{"compound": "adsorbed SOCl2 on Si(111):H with every surface Si site bearing one H", "system": "0.87 intact molecules per nm²", "method": "r2SCAN+rVV10", "remark": "at best metastable, as a reacted form is lower in r2SCAN+rVV10", "deformation energy of the surface [eV]": 0.01, "deformation energy of the adsorbate [eV]": 0.00, "interaction energy of the deformed adsorbate and surface [eV]": -0.31, "nonlocal dispersion term of the adsorption energy [eV]": -0.22, "zero-point energy change on adsorption [eV]": 0.01, "highest harmonic wavenumber of the adsorbate [cm-1]": 1262}
{"compound": "HfCp(NMe2)3 adsorbed on hydroxylated monoclinic HfO2(001), with 7.6 bridging OH per nm²", "system": "0.95 intact molecules per nm²", "method": "r2SCAN+rVV10", "remark": "partly dissociated, with a bond stretched by over 18%; at best metastable, as a reacted form is lower in r2SCAN+rVV10", "deformation energy of the surface [eV]": 1.39, "deformation energy of the adsorbate [eV]": 3.33, "interaction energy of the deformed adsorbate and surface [eV]": -6.00, "nonlocal dispersion term of the adsorption energy [eV]": -1.19}